Compound & Symmetry & System & Theory & Remark & Smallest-magnitude principal value of the ¹⁷O hyperfine tensor [MHz] & Intermediate-magnitude principal value of the ¹⁷O hyperfine tensor [MHz] & ¹⁷O HFC principal value A_ii (greatest in magnitude) [MHz] & Core spin-polarisation contribution to A_iso(¹⁷O) [MHz] \\
\hline
baddeleyite (zirconium dioxide) & - & Nb–La defect pair (Nb(Zr)–La(Zr)), charge -1, spin 1/2, about C1 symmetry, nucleus: O with 1 Nb at 2.04 Å and 2 Zr at 2.10 to 2.14 Å, 2.04 Å from the atom with the most spin & HSE06 & - & -4.13 & 5.93 & 7.99 & 0.96 \\
monoclinic HfO2 & P21/c & interstitial Ag, charge +2, spin 1/2, about Ci symmetry, nucleus: O with 1 Ag at 2.07 Å and 3 Hf at 2.13 to 2.23 Å, 2.07 Å from the atom with the most spin, mean of 2 alike & HSE06 & - & -4.33 & -4.53 & -84.9 & 22.7 \\
alpha-aluminum oxide & - & Cl–Ca defect pair (Cl(O)–Ca(Al)), charge +2, spin 1, about C1 symmetry, nucleus: O with 4 Al at 1.88 to 2.11 Å and 1 O at 2.13 Å, 7.16 Å from the atom with the most spin & HSE06 & - & 9.63 & 9.74 & -107 & 32.7 \\
ordered Hf0.5Zr0.5O2 & Pc, monoclinic & Y–F defect pair (Y(Zr)–F(O)), polar orthorhombic phase, Hf and Zr in alternate (001) planes, charge +1, spin 1/2, on the O site with 1 Hf and 2 Zr at a mean 2.11 Å, about C1 symmetry, nucleus: O with 2 Hf at 2.05 to 2.29 Å and 1 Zr at 2.17 Å, 2.39 Å from the atom with the most spin & HSE06 & a lower, rearranged state exists & 6.95 & 7.73 & -119 & 36.2 \\
rock-salt magnesium oxide & - & vacancy–Ga defect pair (V(Mg)–Ga(Mg)), charge +2, spin 3/2, about C2v symmetry, nucleus: O with 6 Mg at 2.09 to 2.14 Å, 5.12 Å from the atom with the most spin, mean of 2 alike & HSE06 & - & 1.10 & 1.14 & -4.46 & 1.51 \\
beta-gallium(III) oxide & - & Sn–N defect pair (Sn(Ga)–N(O)), charge +1, spin 1/2, on the Ga site with 6 O at a mean 2.00 Å and the O site with 3 Ga at a mean 1.87 Å, about Cs symmetry, nucleus: O with 3 Ga at 1.85 to 1.98 Å, 2.66 Å from the atom with the most spin & HSE06 & - & -12.8 & -12.9 & -44.2 & 8.57 \\
A-lanthana & - & vacancy–Hf defect pair (V(O)–Hf(La)), charge 0, spin 1/2, on the O site with 4 La at a mean 2.39 Å, about Cs symmetry, nucleus: O with 1 Hf at 2.04 Å and 3 La at 2.38 to 2.47 Å, 2.45 Å from the atom with the most spin, mean of 2 alike & HSE06 & this charge is never the stable one & 1.97 & 2.56 & -8.92 & 2.53 \\
zircon-type hafnium silicate & - & Si–N defect pair (Si(Hf)–N(O)), charge -2, spin 1/2, about C1 symmetry, nucleus: O with 2 Si at 1.65 to 1.79 Å and 1 Hf at 2.22 Å, 1.79 Å from the atom with the most spin & HSE06 & - & -13.0 & -13.3 & -32.4 & 4.65 \\